{"formula": "monoclinic SiO2", "sg": "Cc", "case": "(001) in-plane biaxial strain of +0.75%", "xc": "HSE06", "d_max from O to its first coordination shell [Å]": 1.610}
{"formula": "Gd2S3-type Y2O3", "xc": "r2SCAN", "d_max from O to its first coordination shell [Å]": 2.669}
{"formula": "alpha-Bi2SeO5", "sg": "Aem2", "xc": "r²SCAN+D3(BJ)", "d_max from O to its first coordination shell [Å]": 2.441}
{"formula": "orthorhombic K2CuC2O6", "sg": "Fdd2", "case": "external pressure of 3 GPa", "xc": "r2SCAN", "d_max from O to its first coordination shell [Å]": 1.308, "volumetric strain [%]": -7.981}
{"formula": "monoclinic Cs2U2O7", "sg": "C2/m", "case": "(001) in-plane biaxial strain of +1.5%", "xc": "r2SCAN", "d_max from O to its first coordination shell [Å]": 2.345, "lattice strain perpendicular to the (001) planes [%]": -1.462}
{"formula": "orthorhombic Ta2MoO8", "sg": "Cmm2", "case": "(100) in-plane biaxial strain of +0.8%", "xc": "r2SCAN", "d_max from O to its first coordination shell [Å]": 2.234, "lattice strain perpendicular to the (100) planes [%]": -0.471}
{"formula": "monoclinic VMo2NbO8", "sg": "P2/m", "case": "(100) in-plane biaxial strain of +1%", "xc": "r2SCAN", "d_max from O to its first coordination shell [Å]": 2.048, "lattice strain perpendicular to the (100) planes [%]": -1.177}
{"formula": "Hg7O3Cl2", "sg": "Pbcm", "case": "-2% biaxial strain in the (001) plane", "xc": "HSE06", "d_max from O to its first coordination shell [Å]": 2.368, "lattice strain perpendicular to the (001) planes [%]": 3.445}
{"formula": "C4H12F4O2Se2Sn2", "sg": "P-1", "case": "at 1 GPa", "xc": "r²SCAN+D3(BJ)", "d_max from O to its first coordination shell [Å]": 1.715, "volumetric strain [%]": -6.030}
{"formula": "orthorhombic CaSc2O4", "sg": "Pnma", "case": "external pressure of 20 GPa", "xc": "r2SCAN", "d_max from O to its first coordination shell [Å]": 2.368, "volumetric strain [%]": -10.36}
{"formula": "triclinic HfZr3O8", "sg": "P1", "xc": "r2SCAN", "d_max from O to its first coordination shell [Å]": 2.271}
{"formula": "LTO La2CuO4", "case": "(001) in-plane biaxial strain of +1%", "xc": "r2SCAN", "d_max from O to its first coordination shell [Å]": 2.762, "lattice strain perpendicular to the (001) planes [%]": -1.209}